Calculated properties

Compound  Space group  System  Method  Remark  Surface energy σ [J m⁻²]
La2YMg2(110) slab  I4/mmm, tetragonal  -  PBEsol  -  0.90
LiBiSe2(101) slab  P41212, tetragonal  -  r2SCAN+rVV10  -  0.37
NaTaNb2O5F6(101) slab  C2/c, monoclinic  -  r2SCAN  -  0.37
AlGe8As(11-23) slab  R3m, rhombohedral  -  r2SCAN+rVV10  may be polar  1.27
BeGe4Te5(0001) slab  P3m1, trigonal  -  r2SCAN+rVV10  may be polar  0.46
indium monoxide (InO)  Pbca, orthorhombic  (010)-oriented surface  r2SCAN  -  0.89
nickel sulfate (NiSO4)  Cmcm, orthorhombic  (221)-oriented surface  r2SCAN  -  0.82
Sr2MgCdSn4O12(0001) slab  R3, rhombohedral  -  r2SCAN  -  0.78